Sc2YN3(100) slab in Pmmn, 9.7 Å film
functional: r2SCAN
average distance from each atom to its closest neighbor: 2.120 Å
film thickness measured between the outermost atomic centers: 8.374 Å
shortest interatomic contact: 2.041 Å

LaMn2GeSi in I4mm, (100) surface, 4.0 Å film
functional: PBEsol
average distance from each atom to its closest neighbor: 2.501 Å
film thickness measured between the outermost atomic centers: 2.914 Å
shortest interatomic contact: 2.306 Å

CaIrCoSi2 in I-4m2, (100) surface, 7.9 Å film
functional: PBEsol
average distance from each atom to its closest neighbor: 2.433 Å
film thickness measured between the outermost atomic centers: 6.172 Å
shortest interatomic contact: 2.261 Å

Ga3NbZr4(101) slab in I4/mcm, 7.0 Å film
functional: r2SCAN
average distance from each atom to its closest neighbor: 2.757 Å
film thickness measured between the outermost atomic centers: 5.826 Å
shortest interatomic contact: 2.512 Å

Sr5AgO6 in C2/m, (010) surface, 5.3 Å film
functional: r2SCAN
average distance from each atom to its closest neighbor: 2.377 Å
film thickness measured between the outermost atomic centers: 3.299 Å
shortest interatomic contact: 2.300 Å

MgZn2Te3 in I-4m2, (100) surface, 8.7 Å film
functional: HSE06
average distance from each atom to its closest neighbor: 2.642 Å
film thickness measured between the outermost atomic centers: 7.115 Å
shortest interatomic contact: 2.606 Å

fluorite protactinium(IV) oxide(110) slab, 9.5 Å film
functional: r2SCAN
average distance from each atom to its closest neighbor: 2.280 Å
film thickness measured between the outermost atomic centers: 7.610 Å
shortest interatomic contact: 2.211 Å

Cr3B2(101) slab in P4/mbm, 6.3 Å film
functional: PBEsol
remark: doubtful
average distance from each atom to its closest neighbor: 1.987 Å
film thickness measured between the outermost atomic centers: 5.668 Å
shortest interatomic contact: 1.736 Å

Hf2CN(100) slab in P4/nmm, 8.0 Å film
functional: r2SCAN
average distance from each atom to its closest neighbor: 2.188 Å
film thickness measured between the outermost atomic centers: 6.421 Å
shortest interatomic contact: 2.110 Å

SnHfS3Se(110) slab in Imm2, 15.6 Å film
functional: HSE06
average distance from each atom to its closest neighbor: 2.500 Å
film thickness measured between the outermost atomic centers: 14.09 Å
shortest interatomic contact: 2.399 Å

LaYNiCu in Amm2, (110) surface, 8.5 Å film
functional: r2SCAN
average distance from each atom to its closest neighbor: 2.620 Å
film thickness measured between the outermost atomic centers: 8.642 Å
shortest interatomic contact: 2.318 Å

Cd2MgSSe2(100) slab in Immm, 7.8 Å film
functional: HSE06
average distance from each atom to its closest neighbor: 2.554 Å
film thickness measured between the outermost atomic centers: 6.495 Å
shortest interatomic contact: 2.523 Å

AuLa5(110) slab in P4/mmm, 10.5 Å film
functional: r2SCAN
average distance from each atom to its closest neighbor: 3.323 Å
film thickness measured between the outermost atomic centers: 8.099 Å
shortest interatomic contact: 3.079 Å

Y2CI2 in P-3m1, ultrathin sheet, 3 layers
functional: HSE06+D3
average distance from each atom to its closest neighbor: 2.779 Å
thickness excluding van der Waals radii: 28.24 Å
average interlayer spacing: 10.66 Å

YSc4N5 in C2/m, (100) surface, 13.9 Å film
functional: r2SCAN
average distance from each atom to its closest neighbor: 2.156 Å
film thickness measured between the outermost atomic centers: 12.61 Å
shortest interatomic contact: 2.015 Å

Mg2CaS3(010) slab in Immm, 10.8 Å film
functional: HSE06
average distance from each atom to its closest neighbor: 2.613 Å
film thickness measured between the outermost atomic centers: 8.257 Å
shortest interatomic contact: 2.547 Å

full-Heusler Ru2TiGe(110) slab, 6.4 Å film
functional: r2SCAN
average distance from each atom to its closest neighbor: 2.544 Å
film thickness measured between the outermost atomic centers: 4.476 Å
shortest interatomic contact: 2.494 Å

Cs3K2AuAs2, (11-20) film, about 9 Å thick (on the ordered crystal's own axes), with In for the outermost Au
functional: PBEsol
average distance from each atom to its closest neighbor: 3.187 Å
thickness excluding van der Waals radii: 8.423 Å
first-neighbor distance from a substitutional site to the film's host atoms: 2.801 Å

CdK2GeSe4(100) slab in I-42m, 11.9 Å film
functional: HSE06
average distance from each atom to its closest neighbor: 2.660 Å
film thickness measured between the outermost atomic centers: 10.78 Å
shortest interatomic contact: 2.373 Å

La2Pd2Sn, (100) film, about 12 Å thick (on the ordered crystal's own axes), with Y for the outermost La
functional: PBEsol
average distance from each atom to its closest neighbor: 2.865 Å
thickness excluding van der Waals radii: 9.761 Å
first-neighbor distance from a substitutional site to the film's host atoms: 2.798 Å

InIrZrMg(110) slab in F-43m, 9.3 Å film
functional: r2SCAN
average distance from each atom to its closest neighbor: 2.703 Å
film thickness measured between the outermost atomic centers: 9.009 Å
shortest interatomic contact: 2.621 Å

yttrium trifluoride(0001) slab in P-3c1, 6.9 Å film
functional: HSE06
average distance from each atom to its closest neighbor: 2.277 Å
film thickness measured between the outermost atomic centers: 5.771 Å
shortest interatomic contact: 2.229 Å

Cu2NiCo(11-20) slab in P-6m2, 7.4 Å film
functional: r2SCAN
average distance from each atom to its closest neighbor: 2.392 Å
film thickness measured between the outermost atomic centers: 6.130 Å
shortest interatomic contact: 2.340 Å

Zn5Zr2Sc(100) slab in I4/mmm, 6.6 Å film
functional: r2SCAN
average distance from each atom to its closest neighbor: 2.703 Å
film thickness measured between the outermost atomic centers: 4.788 Å
shortest interatomic contact: 2.596 Å